the reaction CF3* → CF2* + F* on Mo(110) by rev-vdW-DF2 (remark: this method missed its lab check; further bonds break past the saddle) -> forward activation barrier from the adsorbed reactant 0.09 eV
CH₂CHCHCH₂* dissociation to CH₂CHCHCH* + H* at the (10-11) surface of ruthenium by RPBE//rev-vdW-DF2 -> forward activation barrier from the adsorbed reactant 0.35 eV, apparent activation energy relative to the gas-phase reactant -0.93 eV
loss of one O atom from adsorbed MoOCl₃ to the surface, forming MoCl₃* and O*, on Si-terminated MoSi₂(112) in the tetragonal phase by optB88-vdW//rev-vdW-DF2 (remark: the same calculation in rev-vdW-DF2 missed its lab check; the saddle has no imaginary mode on a rigid slab; it probably has a faster way to split) -> forward activation barrier from the adsorbed reactant 0.36 eV, apparent activation energy relative to the gas-phase reactant -2.72 eV
carbon-depositing step CCCCC* → CCCC* + C* on aluminum-terminated RuAl(100) by rev-vdW-DF2 (remark: this method missed its lab check; a much lower path may exist) -> forward activation barrier from the adsorbed reactant 2.02 eV
reaction Rh(acac)(CO)2* → Rh(CH3C(O)CHC(CH2)O)(CO)2* + H* on Rh(111) precovered with 5.7 NH per nm², 1.57 nm² cell, acac: acetylacetonate by rev-vdW-DF2 (remark: this method missed its lab check on clean surfaces' barriers; the barrier may be too high, as the path starts above the reactants' lowest state) -> forward activation barrier from the adsorbed reactant 0.72 eV, apparent activation energy relative to the gas-phase reactant -1.70 eV, TS energy shift, covered minus clean surface, gas-referenced 1.22 eV
reaction CuO(dmap)* → Cu(dmap)* + O* on Cu(111), dmap: 1-dimethylamino-2-propoxide by optB88-vdW//rev-vdW-DF2 (remark: the same calculation in rev-vdW-DF2 missed its lab check; the saddle has no imaginary mode on a rigid slab) -> forward activation barrier from the adsorbed reactant 0.27 eV
reaction Ir(acac)3* → Ir(CH3C(O)CC(CH3)O)(acac)2* + H* on Ir(111) precovered with 23.6 B per nm², 1.61 nm² cell, acac: acetylacetonate by rev-vdW-DF2 (remark: this method missed its lab check on clean surfaces' barriers; the search may have missed a lower arrangement of the layer) -> forward activation barrier from the adsorbed reactant 1.53 eV, apparent activation energy relative to the gas-phase reactant -0.17 eV